When the initial uptake of (cyclopentadienyl)trimethoxohafnium with no inhibitor on bare C54-TiSi2(001) vs. a-SiO2 (4.1 OH/nm²) (precursor pressure at the surface 10 Pa) is calculated with transition-state theory on r2SCAN+rVV10 (no better than guessing on published processes) (remark: this method missed its lab check on sticking probabilities; first steps on ideal surfaces, not a film's selectivity; one patch of a glass that a learned potential made; the slab has a lower form; this approach missed its lab check on selectivity; uptake on TiSi2(001) may be too high), the log₁₀ of the uptake selectivity ratio, TiSi2(001) over SiO2, at 150 °C is 0.0, the log₁₀ of the uptake selectivity ratio, TiSi2(001) over SiO2, at 250 °C is 0.0 and the log₁₀ of the uptake selectivity ratio, TiSi2(001) over SiO2, at 350 °C is 0.6.